Computed values

fluorinated (-111) facet of m-HfO2 (θ_F = 18.3 nm⁻²), O atom (bonded to C, and to Hf of the surface) of intact adsorbed EtCOOH, coverage 0.76 per nm² | r2SCAN on r2SCAN+rVV10 geometries (remark: the surface is metastable, as it has a lower form; a bond of the surface opens) | Bader atomic charge q(O) in the electronic ground state: -1.26 e | Bader charge of O with the core hole (hole charge included): -0.73 e | core-hole-induced increase in the adsorbate's Bader electron count (overestimates CT): 0.16
hydroxylated (0001) surface of hexagonal La2O3 with 10.0 OH groups per nm², surface O atom (bonded to H and 3 La; donating an H bond to O; 0.8 Å below the adsorbate-free surface's top heavy atom) beside reacted HCOOH (split into CHO2 (on La) and H (on O)), coverage 0.83 per nm² | r2SCAN on r2SCAN+rVV10 geometries (remark: one of several forms of this termination; the surface is metastable, as it has a lower form; other products may be lower; a little less sure, as it converged slowly) | Bader charge of O with the core hole (hole charge included): -0.88 e
c-In2O3, substitutional Mg impurity at the In site adjacent to a substitutional Ti impurity at the In site, charge 0, on the In site with 6 O at 2.18 Å and the In site with 6 O at 2.13 to 2.23 Å, atom: O with 1 Ti at 2.06 Å, 2 In at 2.13 to 2.20 Å and 1 Mg at 2.15 Å, 2.1 Å from the defect | DFT-r2SCAN | ground-state q_Bader(O): -1.32 e | change in O Bader charge relative to the perfect crystal: -0.03 e
clean amorphous Al2O3, surface O atom (bonded to 3 Al; 1.3 Å below the adsorbate-free surface's top heavy atom) beside intact adsorbed MeOH, coverage 0.90 per nm² | r2SCAN on r2SCAN+rVV10 geometries (remark: one small patch, and a learned potential made the glass; at best metastable, as a reacted form is lower) | Bader atomic charge q(O) in the electronic ground state: -1.65 e | Bader charge of O with the core hole (hole charge included): -0.92 e
α-cristobalite SiO2(101) surface with 4.9 single silanol groups per nm², surface O atom (bonded to Si, and to Cr of the adsorbate; 0.4 Å below the adsorbate-free surface's top heavy atom) beside the adsorbed product of the step O-H* + CrO2Cl2 → O-CrO2Cl* + HCl, coverage 0.61 per nm² | r2SCAN on r2SCAN+rVV10 geometries (remark: the product may have lower forms; less sure, as electrons probably drifted into a level that the hole pulls down) | Bader charge of O with the core hole (hole charge included): -0.77 e
hydroxylated (001) surface of monoclinic ZrO2 with 7.5 bridging OH groups per nm², O atom (in C4H13HfN2O; bonded to H and Hf, and to Zr of the surface) of the adsorbed product of the step O-Hf(NMe2)3* + H2O → O-Hf(NMe2)2(OH)* + HNMe2 (earlier: Hf(NMe2)4 binds at O-H and loses NMe2 as HNMe2), coverage 0.93 per nm² | r2SCAN on r2SCAN+rVV10 geometries (remark: the product may have lower forms) | Bader atomic charge q(O) in the electronic ground state: -1.31 e | Bader charge of O with the core hole (hole charge included): -0.98 e | core-hole-induced increase in the adsorbate's Bader electron count (overestimates CT): 0.19
bixbyite O3Sc2, substitutional F impurity at the O site adjacent to a substitutional F impurity at the O site, charge -2 | DFT-r2SCAN (remark: leaves out electrons in basins with no nucleus) | net atomic charge from Bader analysis for one O atom 4.0 Å from the center of the defect: -1.39 e | net atomic charge from Bader analysis for one O atom 4.2 Å from the center of the defect: -1.41 e | net atomic charge from Bader analysis for one Sc atom 4.3 Å from the center of the defect: 1.91 e | net atomic charge from Bader analysis for one Sc atom 4.7 Å from the center of the defect: 2.06 e | net atomic charge from Bader analysis for one Sc atom 5.0 Å from the center of the defect: 1.91 e
(0001) face of wurtzite-structure ZnO after hydroxylation, carrying 5.6 OH bridges per nm², surface O atom (bonded to 2 Zn, and to In of the adsorbate; 0.1 Å above the adsorbate-free surface's top heavy atom) beside the adsorbed product of the step O-InMe(dmp)* + H2O → O-In(OH)(dmp)* + CH4 (earlier: InMe2(dmp) binds at O-H and loses Me as CH4; dmp = 3-dimethylaminopropyl), coverage 0.92 per nm² | r2SCAN on r2SCAN+rVV10 geometries (remark: the slab has an unscreened polarization field; the product may have lower forms) | Bader atomic charge q(O) in the electronic ground state: -1.24 e | Bader charge of O with the core hole (hole charge included): -0.79 e